Calculated properties

| compound | symmetry | case | theory | remark | strain averaged over the two transverse directions [%] |
|---|---|---|---|---|---|
| Cu3S2Se | P-6m2 | [0001] axis strained uniaxially by +1.2% | DFT (PBEsol) | doubtful | -0.192 |